1. trigonal Ta2CrC3 (P-3m1), substitutional niobium on the chromium site, 1 in every 8 substituted: r2SCAN+rVV10 (remark: doubtful: it includes the strain energy of another functional's geometry) substitutional energy -1.28 eV
2. triclinic LaAu9Zn3 (P-1), neutral gold self-interstitial, 26-atom host supercell, chemical potentials taken from the elemental phases: PET-OMAD-S (machine-learned potential) defect formation energy 1.53 eV
3. tetragonal In2GaP2Sb (I-4m2), (100) facet, film thickness 8.4 Å: LDA conduction band minimum below the vacuum level 4.29 eV
4. triclinic SnPtTe4 (P-1): r2SCAN+rVV10 DOS within ~0.4 eV of EF 0.207 states/eV per atom
5. monoclinic MgZnCd4S2Se4 (Cm): GGA-PBEsol computed energy gap 0.91 eV
6. MgNbOsGa (F-43m): GGA-PBEsol formation energy per atom -0.20 eV atom⁻¹
7. TaWS2Se2 (P3m1), Sb substituting for W, 1 in 4: rev-vdW-DF2 DOS within ~0.4 eV of EF 0.494 states/eV per atom
8. Zr3RuO, (110) film, about 9 Å thick (on the ordered crystal's own axes), with Ti for the outermost Zr: LDA DOS within ~0.2 eV of EF 0.806 states/eV per atom
9. La3ZnN (R-3c), (11-20) surface, 14.1 Å film: r²SCAN surface energy γ 0.96 J m⁻²
10. Ti6GaSn2 (P31m), neutral H interstitial, 27-atom cell, from the pure elements: GGA-PBEsol defect formation energy -0.81 eV
11. tetragonal VMo4GeSi2 (I4/mcm), (101) facet, film thickness 8.6 Å: BLYP DOS within ~0.2 eV of EF 0.791 states/eV per atom
12. 8H-ZnS (P6_3mc), substitutional titanium on the zinc site (site 4 of 4), 1 in every 24 substituted: vdW-DF2 total spin moment per cell 1.931 μB, largest on-site spin moment 1.435 μB
13. triclinic Ag2CuAsO4 (P1), substitutional chlorine on the oxygen site (site 3 of 4), 1 in every 16 substituted: HSE (remark: doubtful) computed width of the largest electronic gap close to EF 1.530 eV
14. rhombohedral Pd3Ge4 (R-3m), (11-20) facet, film thickness 3.9 Å: HSE work function 4.85 eV
15. Zr4AlN2 (Cmcm), neutral O interstitial, 28-atom cell: r²SCAN greatest distance moved by any host atom 0.309 Å
16. orthorhombic CaMgSe2 (Amm2): MS1 average volume per atom 28.7 Å³/atom
17. tetragonal Sc9ZrAl2 (P4/mmm), neutral zirconium-on-scandium antisite (site 3 of 4), 24-atom host supercell, chemical potentials taken from the elemental phases: GGA-PBEsol defect formation energy 0.00 eV
18. trigonal MgCdSSe (P3m1), substitutional silver on the magnesium site (next to 4 Se), 1 in every 8 substituted: r2SCAN+D4 (remark: doubtful: the moment doesn't fit the electron count, so bands are partly filled on this k-mesh) total spin moment per cell 0.778 μB, largest on-site spin moment 0.143 μB
19. tetragonal LaPt2Zn4 (P4_2/mnm), (001) facet, film thickness 10.5 Å: HSE computed energy gap 0.00 eV
20. orthorhombic Cd2HgZnTe4 (Amm2), substitutional selenium on the tellurium site (next to 2 Cd and 2 Hg), 1 in every 16 substituted: DD-r2SCANH computed width of the largest electronic gap close to EF 1.198 eV, computed ε(lowest unoccupied) − ε(highest occupied) 1.198 eV
21. hexagonal Mn4AlSnC2 (P-6m2), (11-20) facet, film thickness 5.9 Å: GGA-PBEsol (remark: not the ground state) surface energy γ 1.97 J m⁻²
22. orthorhombic Na2UO4 (Pbam), (100) facet, film thickness 5.7 Å: GGA-PBEsol surface energy γ 0.52 J m⁻²
23. monoclinic Ba2N2At (C2/c), (010) facet, film thickness 6.6 Å: r²SCAN surface energy γ 0.41 J m⁻²
24. triclinic V3W3Mo (P-1), (001) facet, film thickness 12.1 Å: MACE-MPA-0 (machine-learned potential) surface energy γ 3.82 J m⁻²
25. tetragonal SrTiO3 (I4/mcm), Rh substituting for Ti, 1 in 8: r²SCAN (remark: doubtful: two programs disagree under PBEsol) substitutional energy 8.02 eV
26. Pd5SnAs2 (Immm): r²SCAN formation energy per atom -0.38 eV atom⁻¹
27. cubic Rh2CoAl (Fm-3m), (110) facet, film thickness 4.2 Å: r²SCAN work function 4.77 eV
28. tetragonal Co4Pt (I4/m), (110) facet, film thickness 4.0 Å: HSE (remark: doubtful: it includes the strain energy of another functional's geometry) surface energy γ 1.93 J m⁻²
29. Mg6In2N (P4/mmm), Sn substituting for In, 1 in 8: HSE DOS within ~0.4 eV of EF 0.271 states/eV per atom
30. TiAg2Al, (110) film, about 8 Å thick: vdW-DF-C09 net magnetization 0.30 Bohr magnetons per atom
31. triclinic Ge3SSeTe (P1), neutral sulfur vacancy (site 1 of 2), 36-atom host supercell, chemical potentials taken from the elemental phases: GGA-PBEsol defect formation energy 2.17 eV
32. D022 HfGa3 (I4/mmm), Sn substituting for Ga (site 2 of 2), 1 in 27: GGA-PBEsol DOS within ~0.4 eV of EF 0.264 states/eV per atom